AuSn4Sb5 in Fmmm, orthorhombic | DFT-PBEsol | mean density of states in a window of roughly ±0.4 eV centred on E_F: 0.526 states/eV per atom
Mg3ZrCu4 in R-3m, rhombohedral, Sc_Zr defect, on 1 of 4 sublattice sites | DFT-PBEsol | mean density of states in a window of roughly ±0.4 eV centred on E_F: 0.446 states/eV per atom
Zr10FeSb5 in C2, Ti substituting for Zr (6-fold site), 1 in 20 | DFT-HSE06 | mean density of states in a window of roughly ±0.4 eV centred on E_F: 0.523 states/eV per atom | maximum local spin moment: 3.179 μB
Ta3In in Pm-3n, cubic, V_Ta× defect, 32-atom supercell | DFT-PBEsol | mean density of states in a window of roughly ±0.4 eV centred on E_F: 1.110 states/eV per atom
K2WCl4Br2 in I4/m, tetragonal | DFT-PBEsol (remark: doubtful: the cells may be in different spin or electronic states, so their differences needn't come from the stated change) | mean density of states in a window of roughly ±0.4 eV centred on E_F: 0.793 states/eV per atom
MoSi2-type Au2Al in I4/mmm, tetragonal, Ni_Al defect, on 1 of 9 sublattice sites | DFT-r2SCAN | mean density of states in a window of roughly ±0.4 eV centred on E_F: 0.303 states/eV per atom
SrCo2Ga3 in Cmcm, orthorhombic, V_Sr× defect, 24-atom supercell | optB88-vdW | mean density of states in a window of roughly ±0.4 eV centred on E_F: 0.707 states/eV per atom
SmNi3Ge3 in I4/mmm, tetragonal | PBEsol+U | mean density of states in a window of roughly ±0.4 eV centred on E_F: 0.616 states/eV per atom | spin polarization near the Fermi level: 15.58 % | maximum local spin moment: 5.756 μB
WV3Se8, Vac_Se× defect (site 3 of 4) in a sheet, 36-atom supercell | DFT-r2SCAN | mean density of states in a window of roughly ±0.4 eV centred on E_F: 0.221 states/eV per atom | spin polarization near the Fermi level: -19.48 % | net spin magnetization integrated over the cell: 9 μB | maximum local spin moment: 1.082 μB
Hf2Ta5C7 in R-3m, rhombohedral, B_C defect (site 4 of 4), 14.3% B-doped | AM05 | mean density of states in a window of roughly ±0.4 eV centred on E_F: 0.285 states/eV per atom
LaOs2B2 in Fddd, orthorhombic, La_Os× defect, 30-atom supercell | DFT-r2SCAN | mean density of states in a window of roughly ±0.4 eV centred on E_F: 0.301 states/eV per atom
GdCuO3 in R-3c, rhombohedral, Cd_Cu defect, on 1 of 8 sublattice sites | DFT-r2SCAN (remark: doubtful: the cells may be in different spin or electronic states, so their differences needn't come from the stated change) | mean density of states in a window of roughly ±0.4 eV centred on E_F: 0.127 states/eV per atom | spin polarization near the Fermi level: 38.46 % | net spin magnetization integrated over the cell: 57 μB
Ti5Si3 in P63/mcm, Nb substituting for Ti (8-fold site), 1 in 20 | DFT-r2SCAN | mean density of states in a window of roughly ±0.4 eV centred on E_F: 0.635 states/eV per atom
La6As2P3S in C2/m, monoclinic, As_P× defect (site 2 of 2), 36-atom supercell | HSE03 | mean density of states in a window of roughly ±0.4 eV centred on E_F: 0.192 states/eV per atom
HfVCo4 in F-43m, cubic, Vac_Co× defect, 24-atom supercell | DFT-r2SCAN | mean density of states in a window of roughly ±0.4 eV centred on E_F: 0.966 states/eV per atom | spin polarization near the Fermi level: -15.13 %
Ta4CuTe4Se4 in I-4m2, W substituting for Ta, 1 in 8 | DFT-PBEsol | mean density of states in a window of roughly ±0.4 eV centred on E_F: 0.517 states/eV per atom
rock-salt scandium monosulfide in Fm-3m, cubic, Ga_Sc defect, on 1 of 16 sublattice sites | TASK | mean density of states in a window of roughly ±0.4 eV centred on E_F: 0.462 states/eV per atom
Pt3Cu2Al10 in C2/m, monoclinic, V_Al× defect (site 2 of 5), 45-atom supercell | r²SCAN+SOC (remark: doubtful: the k-mesh, or the interpolation on it, may be too coarse) | mean density of states in a window of roughly ±0.4 eV centred on E_F: 0.352 states/eV per atom
In5AlAs3Sb3 in Amm2, orthorhombic | mBEEF | mean density of states in a window of roughly ±0.4 eV centred on E_F: 0.359 states/eV per atom
Y2PtZn3 in Pmm2, orthorhombic | r²SCAN+rVV10+SOC | mean density of states in a window of roughly ±0.4 eV centred on E_F: 0.588 states/eV per atom
LaZrGe in I4/mmm | DFT (LDA) | mean density of states in a window of roughly ±0.4 eV centred on E_F: 1.267 states/eV per atom
ScNi4Cd in F-43m | DFT-r2SCAN | mean density of states in a window of roughly ±0.4 eV centred on E_F: 0.760 states/eV per atom
YScSi3Ge3 in C2/m, monoclinic | AM05 | mean density of states in a window of roughly ±0.4 eV centred on E_F: 0.362 states/eV per atom
Mo4CP in I422, tetragonal | DFT-HSE06 | mean density of states in a window of roughly ±0.4 eV centred on E_F: 0.500 states/eV per atom | Mo2P–Mo2C mixing energy (I4/mcm endmembers as reference): 128.3 meV atom⁻¹